{"compound": "ZnInGaTe4", "space_group": "No. 82", "method": "Boltzmann equation in r2SCAN", "off-diagonal share of the lattice thermal conductivity at 300 K from r2SCAN Boltzmann transport [%]": 1.00, "κ_L,max/κ_L,min at 300 K (r2SCAN, BTE)": 1.16, "worst-direction phonon thermal conductivity k_ph at 300 K (Boltzmann transport, r2SCAN) [W/(m·K)]": 4.01, "mean relative phonon linewidth at 300 K (r2SCAN) [%]": 0.9, "r2SCAN direction-averaged lattice thermal conductivity κ_L at 300 K [W/(m·K)]": 4.45}